Simulation summary

r²SCAN gives BiWO3 in Pm-3m an rms Fermi velocity of 4.26 10⁵ m/s.
r²SCAN gives Ti3Ni16Ru4P6 in I4mm an rms Fermi velocity of 1.18 10⁵ m/s.
r²SCAN predicts that LiPdAl<sub>2</sub> intermetallic in Fm-3m has an rms Fermi velocity of 11.49 10⁵ m/s.
r²SCAN gives ScCoSn in Pnma an rms Fermi velocity of 4.18 10⁵ m/s.